First-principles data

| crystal | system | functional | remark | energy of adsorption before reaction, with negative values for bound states [eV] | reaction energy ΔE, separated reactants → separated products [eV] | energy of the adsorbed products relative to the separated reactants, before desorption [eV] | desorption energy of the gaseous product [eV] |
|---|---|---|---|---|---|---|---|
| α-cristobalite SiO2(101) with 4.9 single Si-OH groups per nm² | reaction O-SbBr2* + H2O → O-SbBr(OH)* + HBr (co-reactant's ligand exchange; following O-H* + SbBr3 → O-SbBr2* + HBr; the grafted Sb is bonded to one O of the surface), surface cell area 1.63 nm² | ωB97M-V//r²SCAN+rVV10 with a CCSD(T) cluster correction | not checked against measurements | -0.65 | 0.53 | 0.26 | 0.26 |